TaNbW2Mo2 [Amm2], (010) surface, 4.5 Å film; DFT-PBE; density of states within about 0.2 eV of the Fermi level 1.160 states/eV per atom
CoCuSbAs(11-20) slab [No. 156], 5.7 Å thick; DFT-PBEsol; density of states within about 0.2 eV of the Fermi level 0.766 states/eV per atom
SiC(10-10) slab [No. 194], 12.4 Å thick; DFT-r2SCAN; density of states within about 0.2 eV of the Fermi level 0.320 states/eV per atom
TiTaAl4(010) slab [No. 38], 3.9 Å thick; DFT-r2SCAN; density of states within about 0.2 eV of the Fermi level 0.519 states/eV per atom
Co2FeSi [Fm-3m], (110) surface, 3.9 Å film; DFT-r2SCAN; density of states within about 0.2 eV of the Fermi level 0.746 states/eV per atom; spin polarisation near the Fermi level -37.38 %; largest spin moment on one atom 3.111 μB
CoRhAl(11-20) slab [No. 156], 6.7 Å thick; revPBE; density of states within about 0.2 eV of the Fermi level 1.046 states/eV per atom; spin polarisation near the Fermi level -46.00 %; largest spin moment on one atom 1.559 μB
AuAlTe2 [P3m1]; DFT (LDA); density of states within about 0.2 eV of the Fermi level 0.268 states/eV per atom; mean Fermi velocity 3.099 10⁵ m/s
Fe4Ni(100) slab [No. 12], 5.7 Å thick; revPBE; density of states within about 0.2 eV of the Fermi level 0.990 states/eV per atom; spin polarisation near the Fermi level -67.83 %; largest spin moment on one atom 2.967 μB
Al2Cu, (100)-oriented slab, approximately 13 Å thick; DFT-PBE (remark: doubtful); density of states within about 0.2 eV of the Fermi level 0.362 states/eV per atom
VGeSn(010) slab [No. 43], 11.2 Å thick; DFT-PBE; density of states within about 0.2 eV of the Fermi level 0.892 states/eV per atom; spin polarisation near the Fermi level 14.22 %; largest spin moment on one atom 1.611 μB
TaGeSi [Fdd2], (010) surface, 8.7 Å film; DFT-PBE; density of states within about 0.2 eV of the Fermi level 0.799 states/eV per atom
PtGa [P213], (001) surface, 9.9 Å film; DFT (LDA); density of states within about 0.2 eV of the Fermi level 0.362 states/eV per atom
TiSi, (100)-oriented slab, approximately 7 Å thick; WC; density of states within about 0.2 eV of the Fermi level 0.689 states/eV per atom
CsCl-type LiPb(110) slab, 7.4 Å thick; DFT-PBEsol; density of states within about 0.2 eV of the Fermi level 0.343 states/eV per atom
TiCuAl2 [P4/mmm]; DFT-PBE; density of states within about 0.2 eV of the Fermi level 0.546 states/eV per atom; mean Fermi velocity 3.761 10⁵ m/s
PtNiGeSi(110) slab [No. 99], 9.4 Å thick; DFT (LDA); density of states within about 0.2 eV of the Fermi level 0.251 states/eV per atom
TiMoN2(11-20) slab [No. 187], 7.1 Å thick; DFT-PBE; density of states within about 0.2 eV of the Fermi level 0.659 states/eV per atom
Mo3Ag2(100) slab [No. 12], 20.4 Å thick; r2SCAN+SOC; density of states within about 0.2 eV of the Fermi level 0.643 states/eV per atom
Si2C(001) slab [No. 227], 4.0 Å thick; DFT-PBE (remark: doubtful); density of states within about 0.2 eV of the Fermi level 0.322 states/eV per atom
TiTaCN [No. 160]; BLYP; density of states within about 0.2 eV of the Fermi level 0.331 states/eV per atom; mean Fermi velocity 6.734 10⁵ m/s
ordered FeGe0.5Si0.5 [No. 4]; DFT-PBE; density of states within about 0.2 eV of the Fermi level 0.853 states/eV per atom; spin polarisation near the Fermi level -63.91 %; largest spin moment on one atom 1.097 μB
MnFeNi2(110) slab [No. 47], 6.3 Å thick; DFT-PBE; density of states within about 0.2 eV of the Fermi level 0.895 states/eV per atom; spin polarisation near the Fermi level -64.29 %; largest spin moment on one atom 3.735 μB
Ni3Al4 [C2/m], (001) surface, 9.0 Å film; AM05; density of states within about 0.2 eV of the Fermi level 0.555 states/eV per atom
TaC, (001) film, about 13 Å thick, with Mo for the outermost Ta; DFT (LDA); density of states within about 0.2 eV of the Fermi level 0.410 states/eV per atom
RuO2, (100)-oriented slab, about 11 Å thick, with sulfur in place of the outermost oxygen; RPBE; density of states within about 0.2 eV of the Fermi level 0.539 states/eV per atom
PtTe2, (10-10)-oriented slab, about 14 Å thick, with selenium in place of the outermost tellurium; DFT (LDA); density of states within about 0.2 eV of the Fermi level 0.412 states/eV per atom
Hf2MnCo(110) slab [No. 123], 4.4 Å thick; DFT-PBE (remark: doubtful); density of states within about 0.2 eV of the Fermi level 1.730 states/eV per atom
ZrPtSi2 [Pmn21], (010) surface, 11.5 Å film; DFT-PBE; density of states within about 0.2 eV of the Fermi level 0.416 states/eV per atom
2H-TaS2, nanosheet, number of layers: 5; DFT (LDA); density of states within about 0.2 eV of the Fermi level 0.755 states/eV per atom
cubic V4GaS8(001) slab, 9.8 Å thick; DFT-PBEsol (remark: doubtful); density of states within about 0.2 eV of the Fermi level 0.306 states/eV per atom; spin polarisation near the Fermi level -51.74 %
HfTaN2(11-20) slab [No. 187], 6.0 Å thick; DFT (LDA); density of states within about 0.2 eV of the Fermi level 0.438 states/eV per atom
FeCo2Se4(001) slab [No. 12], 5.4 Å thick; DFT-PBE; density of states within about 0.2 eV of the Fermi level 1.113 states/eV per atom; spin polarisation near the Fermi level -18.08 %; largest spin moment on one atom 1.998 μB